Computed values

## triclinic C17H15AsO4 [#1]
r²SCAN+D3(BJ)-ATM results
ΔE_f: -0.19 eV/atom

## Ag2CdSnTeS2Se [Cm], +2.4% uniaxial strain along [010]
SOGGA results
volume per atom: 26.4 Å³ per atom

## rhombohedral Ac2OH4 [#166]
DFT-HSE06 results
volume per atom: 13.8 Å³ per atom

## rhombohedral W4Mo3 [#166], (0001)-plane biaxial strain: -2.4%
PET-MAD-S 1.6 (machine-learned potential) results
volume per atom: 15.4 Å³ per atom